First-principles data

According to rev-vdW-DF2//r2SCAN+rVV10, the reaction Al* + F* + CH4(g) → Al(CH3)* + HF(g) at a top Al atom (originally bonded to 5 F) on α-AlF3(01-12) at the pentacoordinated surface site (A = 1.92 nm² per surface cell) (remark: not checked against measurements; a state may be metastable) has a reaction energy of the ligand uptake step of 2.73 eV. At the r2SCAN ΔSCF level, an N atom (bonded to 5 Ti at 2.06 to 2.10 Å; 3.0 Å from the defect's centre; 4.3 Å into the electrode from the electrode's outer plane) at an N vacancy (4.3 Å into the electrode from the electrode's outer plane) in a stack of amorphous HfO2 sandwiched between TiN(001) electrodes with 5.2 additional O atoms/nm² (remark: atoms' shifts narrowly missed their lab check; one small model of the interface; the stack has a lower, rebuilt form; includes a wider rearrangement of the stack) shows a N 1s core-level shift relative to the same atom in the defect-free structure of -0.67 eV.